Q: What does DFT-r2SCAN give for monoclinic Ti2NbC2 (C2/c, monoclinic)?
A: The average nearest-neighbor distance at the 4-coordinate Ti site is 2.153 Å.

Task: estimate the DFT-HSE06 result for CsRbLi2TiSe4 (P2).
Answer: average nearest-neighbor distance at the 4-coordinate Ti site 2.378 Å